Crystal & Space group & Method & Remark & Result \\
\hline
NpSb & Fm-3m & r2SCAN+rVV10 & - & density 9.48 g/cm³ \\
orthorhombic chromium nickel boride (Cr$_2$Ni$_3$B$_6$) & Amm2 & r2SCAN & metallic, and in good metals electrons carry most of the heat & bulk over shear modulus 1.62; longitudinal sound speed 8.29 km/s; transverse sound speed 4.82 km/s; mean sound speed 5.35 km/s; Debye temperature 801 K; minimum lattice thermal conductivity 2.5 W/(m K) \\
GeV2I6 & C2/m & r2SCAN+U+rVV10 shifted to the HSE06 gap & - & refractive index at 589 nm (at 32° from a) 2.47; refractive index at 589 nm (at 48° from c) 2.60; refractive index at 589 nm (along b) 2.61 \\
KBiP2Se6 & P21 & r2SCAN shifted to the HSE06 gap+SOC & - & theoretical onset above band gap 0.10 eV; onset of direct absorption at 10 per μm 2.20 eV; direct absorption at 589 nm 6.1 per μm; efficiency of an ideal solar cell 0.5 μm thick by direct absorption 21.7 % \\